{"compound": "Al2PdSr", "space_group": "#11", "method": "hybrid DFT (HSE06)", "energy of formation [eV/atom]": -0.70}
{"compound": "La2NP", "space_group": "P4/nmm", "method": "rSCAN", "remark": "doubtful: it includes the strain energy of another functional's geometry", "energy of formation [eV/atom]": -1.56}
{"compound": "AlTa5", "space_group": "#12", "method": "DFT (r2SCAN)", "volume [Å³/atom]": 17.8}
{"compound": "YNaO2", "space_group": "P63/mmc", "system": "on the lattice of YAgO2", "method": "PBE0", "calculated band gap [eV]": 4.17}